DFT results

ZrWN2 (R-3m) | PET-OMAD-S (machine-learned potential) | atomic volume: 11 Å³ per atom
ScGaAs2 (R-3m, rhombohedral) | PET-MAD-S 1.6 (machine-learned potential) (remark: without LO-TO splitting) | highest phonon wavenumber at q = 0 (without LO–TO splitting): 222 cm-1
CdZnTe2 (R3m) | PET-MAD-S 1.6+D3(BJ) (machine-learned potential) | atomic volume: 31 Å³ per atom
MnB3O6 (Ibam, orthorhombic) | r2SCAN | maximum local spin moment: 4.350 Bohr magnetons
TaN (P63/mmc), on the lattice of MoN | PET-OMat-S (machine-learned potential) | c44: 285.6 GPa
GeSi4C4Sn (R3m), -0.8% biaxial strain in the (0001) plane | SevenNet-0 (machine-learned potential) | elastic strain energy: 1.457 meV/atom | mean in-plane stress (negative in compression): -2.168 GPa
Sb4S3Se3 (Pm), +0.5% uniaxial strain along [010] | r2SCAN+D3(BJ) | d_max from S to its first coordination shell: 2.698 angstrom
SnSSe, two-dimensional structure, uniaxially strained in-plane by +2.25%, normal to a shortest lattice vector | PBE | harmonic average of the effective mass of holes over crystal directions: 0.380 m₀ | elastic strain energy: 3.687 meV/atom | uniaxial stress as force per unit width (positive for tension): 1.274 N/m
MoSe2, sheet, -0.5% biaxial strain in its plane | PBE | E_vac − E_CBM: 3.8 eV
In3NPAs (P3m1, trigonal), [0001] axis strained uniaxially by -0.75% | PBEsol | mean density of states in a window of roughly ±0.2 eV centred on EF: 0.125 states/eV per atom
Mn (Fm-3m, cubic) | SevenNet-l3i5 (machine-learned potential) | bulk modulus B: 274 GPa; vs measured: Mn (α, I-43m): bulk modulus 120 GPa
Co3NiSi8 (Pm-3m, cubic), under biaxial strain of -4.5% in the (110) plane | r2SCAN+rVV10 | atomic volume: 12 Å³ per atom
TiBi2S6 (Fdd2) | r2SCAN | computed Eg: 1.4 eV
In2NiSn (Fm-3m, cubic) | PBEsol | mean density of states in a window of roughly ±0.2 eV centred on EF: 0.551 states/eV per atom | ⟨vF⟩: 6.033 10⁵ m/s
Ba3MgVO6 (C2/c, monoclinic) | PBE+U | ΔEf: -2.9 eV/atom
WSSe, two-dimensional structure, biaxial strain ε∥ = -0.75% | PBEsol (remark: doubtful) | E_vac − E_CBM: 4.0 eV
SnGe3Si2N8 (Pm), +1% biaxial strain in the (010) plane | PBE | computed lowest direct band-gap energy E_dir: 1.742 eV
WNb6 (Fmmm), -1.2% uniaxial strain along [100] | PBEsol | d_max from W to its first coordination shell: 2.793 angstrom | average strain perpendicular to the loading direction: 0.438 %
SrBaZr2O6 (P4/mmm, tetragonal), shear strain of +2.25% between the [001] and [100] directions | rigid-ion Morse (force field) | elastic strain energy: 1.743 meV/atom | shear component of the stress tensor: 1.708 GPa
Fe5Co6Pt2Ni (P4mm, tetragonal), [110] axis strained uniaxially by +3% | PBEsol | average strain perpendicular to the loading direction: -0.924 %
Cd2ZnCl6, two-dimensional structure, biaxial strain ε∥ = +3.6% | LDA (remark: without LO-TO splitting) | highest phonon wavenumber at q = 0 (without LO–TO splitting): 235 cm-1
ThIrAl (P-62m, hexagonal) | PBEsol | atomic volume: 20 Å³ per atom
Mg5ZnO6 (P31m) | PBEsol | static εr: 6
Mg6S4SeTe (P3m1, trigonal) | SevenNet-0 (machine-learned potential) | bulk modulus B: 46 GPa